Simulation summary

Within RPBE//rev-vdW-DF2, the conversion of adsorbed CCH2CH2CCCH2CHC and adsorbed oxygen into adsorbed CCH2CH2CCCHCHC and adsorbed OH on Ru(0001) is found to have an activation barrier from the separately adsorbed reactants of 1.70 eV.